With PBE, we obtain for a (11-20)-oriented rhombohedral ordered In0.5Al0.5Sb surface (R3m) (film 9.1 angstroms in thickness) a surface energy γ of 0.4 J m-2.
Calculations on a (001)-oriented tetragonal TaSi2 surface (I4/mmm) (film 16.3 angstroms in thickness) with CHGNet 0.3.0 (machine-learned potential) yield a surface energy γ of 0.7 J m-2.
Calculations on a (001)-oriented cubic CoPd surface (Fd-3m) (film 5.6 angstroms in thickness) with MEAM (force field) yield a surface energy γ of 2.0 J m-2.
Calculations on a (110)-oriented zincblende GaN surface (F-43m) (film 11.1 angstroms in thickness) with PBEsol yield a surface energy γ of 2.0 J m-2.
With WC, we obtain for the (11-20) surface of Si2CGe (P3m1) (5.1 Å film) a surface energy γ of 0.8 J m-2.
Calculations on a (001)-oriented tetragonal γ-LiAlO2 surface (film 4.7 angstroms in thickness) with LAK (remark: doubtful: it includes the strain energy of another functional's geometry) yield a surface energy γ of 1.8 J m-2.
With PET-OMat-S (machine-learned potential), we obtain for the (100) surface of InAlN2 (Pna21) (11.4 Å film) a surface energy γ of 1.6 J m-2.
With PBEsol, we obtain for a (010)-oriented monoclinic ZnSiPAs surface (Cc) (film 11.6 angstroms in thickness) a surface energy γ of 0.8 J m-2.
Calculations on the (110) surface of LiAlF4 (P-43m) (11.7 Å film) with vdW-DF-cx yield a surface energy γ of 0.5 J m-2.
With SevenNet-l3i5 (machine-learned potential), we obtain for the (111) surface of L12 TiZn3 (Pm-3m) (8.9 Å film) a surface energy γ of 1.2 J m-2.
Calculations on a (10-10)-oriented stage-1 LiC6 surface (film 7.5 angstroms in thickness) with rSCAN (remark: doubtful: it includes the strain energy of another functional's geometry) yield a surface energy γ of 3.9 J m-2.
Calculations on a (10-11)-oriented hexagonal NiAl surface (P6/mmm) (film 10.5 angstroms in thickness) with MACE-MPA-0 (machine-learned potential) yield a surface energy γ of 2.0 J m-2.
With PET-OMat-S (machine-learned potential), we obtain for the (001) surface of Fe2Co3 (I4/mmm) (7.1 Å film) a surface energy γ of 2.6 J m-2.
Calculations on the (010) surface of rammelsbergite (NiAs2) (film 5.8 angstroms in thickness) with PBE yield a surface energy γ of 1.0 J m-2.
Calculations on a (11-20)-oriented trigonal ordered Cd0.5Zn0.5Se surface (P3m1) (film 8.3 angstroms in thickness) with PBE (remark: doubtful: it includes the strain energy of another functional's geometry) yield a surface energy γ of 0.2 J m-2.
With MACE-MPA-0+D3(BJ) (machine-learned potential), we obtain for a (010)-oriented orthorhombic MgZn2O3 surface (Imm2) (film 9.7 angstroms in thickness) a surface energy γ of 1.3 J m-2.